{"compound": "FeCH₃PO₃·H₂O", "space_group": "P2₁, monoclinic", "method": "r²SCAN+rVV10 and HSE06", "wavenumber ν̃ of the most intense IR line [cm-1]": 1095, "absolute infrared intensity of the most intense band [km/mol]": 841, "combined IR intensity of all vibrational modes [km/mol]": 5238, "ω_LO,max [cm-1]": 3665}